Calculated properties

gas-phase dissociation RuCpMe(CO)2⁺ → RuCp(CO)2 + CH3⁺ by ωB97M-V//ωB97X-D3(BJ) (remark: not checked against measurements) → dissociation energy D_0 4.37 eV
acetic acid adsorbed on bare monoclinic HfO2(-111), coverage 0.76 per nm², reacted: split into C2H3O2 (on Hf) and H (on O), 1 O-H bond opened by RPBE-D3//r2SCAN+rVV10 (remark: other products may be lower) → reactive adsorption energy from the gas (negative if exothermic) -2.26 eV
a-Ga-Zn-O (Ga:Zn = 1:5) containing an H_i defect, Zn–H–Zn bridge in charge state -1, bonds of 1.67 and 1.80 Å, min. H···O separation 2.71 Å by r2SCAN (remark: a learned potential made the glass; this method's wavenumbers just missed their lab check) → highest H vibrational frequency in the harmonic approximation 1444 cm⁻¹, H Bader charge -0.45 e
argutite (GeO₂), interstitial H atom next to an Al-on-Ge substitution, most favourable atomic arrangement for each defect charge by r2SCAN (remark: not checked against measurements) → lowest principal elastic dipole moment at charge 0 (positive sign: defect expands the lattice) -0.7 eV, P2 (q = 0), elastic dipole tensor eigenvalue with P1 ≤ P2 ≤ P3 (positive for expansion) 1.4 eV, maximum eigenvalue of the elastic dipole tensor Pij for q = 0 (positive = expansive) 7.3 eV
InGaZnO₄ (P2/m, no. 10), S-on-O substitution, Ga and Zn ordered in rows, charge +3, spin 1/2, on the O site with 3 In and 1 Zn at a mean 2.12 Å, about C1 symmetry, nucleus: S with 1 O at 1.63 Å, 1 Zn at 2.37 Å and 1 In at 2.49 Å, part of the defect and with the most spin by HSE06 (remark: this charge is never the stable one) → ³³S NQCC 44.9 MHz, ηQ 0.83, integrated spin magnetization in the atom's Voronoi volume 0.485 electrons, local s-channel spin population (PAW-sphere projection) 0.022 electrons, atomic p spin population ρp (PAW sphere) 0.314 electrons, d contribution to the site's PAW-sphere spin magnetisation 0.007 electrons
the reaction RuOF* → RuF* + O* on Ru(0001) precovered with 5.9 N per nm², 1.02 nm² cell by rev-vdW-DF2 → Ru-O bond length in the transition state (breaking bond) 2.23 Å, rigid-slab imaginary frequency at the first-order saddle point, given as a positive number 52 cm⁻¹, q_ads(TS), net Bader charge -0.42 e, zero-point energy correction to the forward activation energy -0.01 eV
homogeneous gas reaction WOF₄ + HI → W(OH)F₄I (addition route) by transition-state theory with Eckart tunneling on ωB97M-V//ωB97X-D3(BJ) (remark: not checked against measurements; may be far slower at low pressure) → base-10 logarithm of the high-pressure-limit probability of reaction per collision at 100 °C -17.9, base-10 logarithm of the high-pressure-limit probability of reaction per collision at 200 °C -14.9, base-10 logarithm of the high-pressure-limit probability of reaction per collision at 300 °C -13.0, base-10 logarithm of the high-pressure-limit probability of reaction per collision at 400 °C -11.5
bilayer of α-In2Se3-type In2S3 (fourfold side up) on α-In2Se3-type In2S3 (fourfold side down) in AbBcA CaBbC stacking, stacking written from the bottom layer up, anion sites capitalized by rev-vdW-DF2 with spin-orbit coupling (remark: not checked against measurements) → valence-band maximum (VBM) energy referenced to the upper vacuum level, at a fraction 0.37 of the path from Γ to K -5.667 eV, fraction of the VBM state localized on layer 1 from the bottom 50 %, fraction of the VBM state localized on layer 2 from the bottom 50 %, conduction band edge at Γ with respect to the vacuum level above the slab -4.751 eV, contribution of layer 1 from the bottom to the conduction band minimum 50 %, contribution of layer 2 from the bottom to the conduction band minimum 50 %